Simulation summary

| crystal | symmetry | system | functional | computed band gap [eV] | measured |
|---|---|---|---|---|---|
| zirconia (100) surface | P42/nmc, No. 137 | 7.2 Å film | HSE06@PBE | 5.39 | bulk ZrO2 (tetragonal, P42/nmc): band gap 5.8 eV |
| InGaBAs3 | P3m1, No. 156 | - | PBEsol | 0.00 | - |